LDA run on cesium strontium trifluoride (R3̄c), neutral Li at an interstitial site, 30-atom host supercell finished: calculated largest energy gap near the Fermi level = 5.663 eV, calculated E_LUMO − E_HOMO = 0.000 eV
r2SCAN-L run on TiPd₄ (110) surface (I4/m), 4.4 Å thick film finished: calculated bandgap = 0.0 eV
HSE06 run on HfSn₂Se₆, Sc atom occupying a Hf lattice site in a sheet, 1-in-4 replacement (remark: doubtful: it includes the strain energy of another functional's geometry) finished: substitutional energy = 0.6 eV
HSEsol run on GaAlN₂, (010)-oriented slab, roughly 8 Å in thickness, outermost Ga sites occupied by In finished: electron affinity (EA) = 1.9 eV